First-principles data

Compound  Symmetry  Functional  Result
ZnCoGeO4  Cmcm  r2SCAN+U  magnitude of the Co quadrupole coupling constant 94.1 MHz; Co NQR frequency ν_NQR (highest line) 19.8 MHz; V_zz(Ge) 4.19 ×10²¹ V/m²; EFG asymmetry parameter η at the Ge site 0.03; magnitude of the Ge quadrupole coupling constant 19.9 MHz; Ge NQR frequency ν_NQR (highest line) 3.31 MHz
ZnGa2AlAs4  I-42m  r2SCAN  magnitude of the Ga quadrupole coupling constant 1.14 MHz; Ga NQR frequency ν_NQR (highest line) 0.568 MHz; V_zz(Al) -0.28 ×10²¹ V/m²; EFG asymmetry parameter η at the Al site 0.00; magnitude of the Al quadrupole coupling constant 0.996 MHz; Al NQR frequency ν_NQR (highest line) 0.299 MHz
BaAl2Si2  Cmcm  r2SCAN  magnitude of the Al quadrupole coupling constant 3.42 MHz; Al NQR frequency ν_NQR (highest line) 1.01 MHz; V_zz(Si) 1.73 ×10²¹ V/m²; EFG asymmetry parameter η at the Si site 0.34
HfMnSr2S5  Cmc2_1  r2SCAN  magnitude of the Hf quadrupole coupling constant 1358 MHz; Hf NQR frequency ν_NQR (highest line) 283 MHz
Pd6GeAs2  P-62m  r2SCAN  magnitude of the As quadrupole coupling constant 42.6 MHz; As NQR frequency ν_NQR (highest line) 21.3 MHz
AlCrMn2  P4/mmm  r2SCAN  magnitude of the Cr quadrupole coupling constant 3.17 MHz; Cr NQR frequency ν_NQR (highest line) 1.59 MHz; V_zz(Al) -0.94 ×10²¹ V/m²; EFG asymmetry parameter η at the Al site 0.00; magnitude of the Al quadrupole coupling constant 3.32 MHz; Al NQR frequency ν_NQR (highest line) 0.997 MHz
Pd5Ba2As4  Fmmm  r2SCAN  magnitude of the As quadrupole coupling constant 30.7 MHz; As NQR frequency ν_NQR (highest line) 16.4 MHz
BaLaMnNbO6  P1  r2SCAN+U  magnitude of the La quadrupole coupling constant 55.3 MHz; La NQR frequency ν_NQR (highest line) 11.7 MHz; V_zz(Mn) -0.87 ×10²¹ V/m²; EFG asymmetry parameter η at the Mn site 0.23; magnitude of the Mn quadrupole coupling constant 6.98 MHz; Mn NQR frequency ν_NQR (highest line) 2.07 MHz
ScCu2AgGa2  P-3m1  r2SCAN  magnitude of the Cu quadrupole coupling constant 14.2 MHz; Cu NQR frequency ν_NQR (highest line) 7.11 MHz; V_zz(Ag) -2.45 ×10²¹ V/m²; EFG asymmetry parameter η at the Ag site 0.00; V_zz(Ga) 9.19 ×10²¹ V/m²; EFG asymmetry parameter η at the Ga site 0.00
Rb2GeBr2Cl4  I4/mmm  r2SCAN+rVV10  magnitude of the Ge quadrupole coupling constant 1.16 MHz; Ge NQR frequency ν_NQR (highest line) 0.193 MHz; V_zz(Br) 41.9 ×10²¹ V/m²; EFG asymmetry parameter η at the Br site 0.00; magnitude of the Br quadrupole coupling constant 313 MHz; Br NQR frequency ν_NQR (highest line) 157 MHz
TiV2C2  R-3m  r2SCAN  magnitude of the V quadrupole coupling constant 1.73 MHz; V NQR frequency ν_NQR (highest line) 0.371 MHz; V_zz(C) 0.16 ×10²¹ V/m²; EFG asymmetry parameter η at the C site 0.00
Bi2LaSrS6  P2_1/c  r2SCAN+rVV10  magnitude of the La quadrupole coupling constant 30.9 MHz; La NQR frequency ν_NQR (highest line) 6.60 MHz
RbTiSn2Cl8  P-1  r2SCAN+U+rVV10  magnitude of the Ti quadrupole coupling constant 27.7 MHz; Ti NQR frequency ν_NQR (highest line) 5.48 MHz; V_zz(Sn) -10.4 ×10²¹ V/m²; EFG asymmetry parameter η at the Sn site 0.11
RuLa2CaBa  P4/mmm  r2SCAN  magnitude of the Ca quadrupole coupling constant 6.06 MHz; Ca NQR frequency ν_NQR (highest line) 1.30 MHz; V_zz(La) 6.78 ×10²¹ V/m²; EFG asymmetry parameter η at the La site 0.95; magnitude of the La quadrupole coupling constant 33.8 MHz; La NQR frequency ν_NQR (highest line) 6.54 MHz
PtIrNiHf  Pmmm  r2SCAN  magnitude of the Ni quadrupole coupling constant 8.36 MHz; Ni NQR frequency ν_NQR (highest line) 4.22 MHz
Ruddlesden-Popper Al2Gd2SrO7  -  r2SCAN  magnitude of the Gd quadrupole coupling constant 631 MHz; Gd NQR frequency ν_NQR (highest line) 315 MHz; V_zz(Al) 1.56 ×10²¹ V/m²; EFG asymmetry parameter η at the Al site 0.00; magnitude of the Al quadrupole coupling constant 5.54 MHz; Al NQR frequency ν_NQR (highest line) 1.66 MHz